Calculated properties

With PET-OMAD-S (machine-learned potential), we obtain for the hafnium zirconium ruthenium arsenide HfZrRu2As2 (space group P-4m2, tetragonal) a formation enthalpy of -0.55 eV atom⁻¹. With DFT-PBEsol, we obtain for Zr3Se2 (space group I4/mmm) a density of states within about 0.4 eV of the Fermi energy of 0.587 states/eV per atom. Calculations on InAuCu2Sn8 intermetallic (space group I4/mmm, tetragonal) with DFT-PBEsol yield a density of states within about 0.4 eV of the Fermi energy of 0.439 states/eV per atom. With DFT-r2SCAN, we obtain for KTlCu2Br2Cl2 (space group C2, monoclinic) a density ρ of 4.306 g/cc, a ⟨dNN⟩ of 2.439 Å, a cell length a of 10.82 Å, a cell parameter along the b axis of 7.908 Å, a lattice constant c of 7.657 Å and an angle between the a and c axes of the conventional cell of 135.0 °. With BEEF-vdW, we obtain for Ca6S5Se (space group C2/m, monoclinic) a mean atomic volume of 24.3 Å³ per atom. With DFT-r2SCAN, we obtain for KMgAgTe2 (space group I-4m2) (remark: doubtful) a harmonic average of the effective mass of holes over crystal directions of 0.760 mₑ. With DFT-r2SCAN, we obtain for the indium aluminum nitride InAl2N3 (space group I-4m2, tetragonal) (+1% equibiaxial strain in (001)) a relative change in the (001) interplanar spacing of -1.219 %. Calculations on Ca6SSe3Te2 (space group C2/m, monoclinic) with PET-OMAD-S (machine-learned potential) yield a bulk modulus of 47 GPa. With DFT-PBEsol, we obtain for the cadmium mercury telluride Cd2Hg5Te7 (space group R3m, rhombohedral) a mean atomic volume of 34.4 Å³ per atom. With DFT (LDA), we obtain for Ti2Ga intermetallic (space group I4/mmm, tetragonal) a density of states within about 0.2 eV of the Fermi energy of 0.683 states/eV per atom and a Fermi velocity averaged over the Fermi surface of 3.030 10⁵ m/s. Calculations on HfPdAgGa intermetallic (space group F-43m, cubic) with DFT-HSE06 yield a bulk modulus of 144 GPa. With EAM (force field), we obtain for purple plague (AuAl2) (space group Fm-3m, cubic) (-1% equibiaxial strain in (111)) an E(ε) − E(0) of -3.689 meV per atom and an average in-plane stress (tensile positive) of 2.137 GPa.